First-principles data

crystal	space group	system	theory	r2SCAN rms vibrational amplitude of Na per Cartesian direction at 298 K [angstrom]
NaTlS2	P63/mmc	element: Na	r2SCAN, harmonic	0.152